Calculated properties

C2H12Ga2N2 (P21/c), at 4 GPa by DSH -> calculated bandgap energy 7.13 eV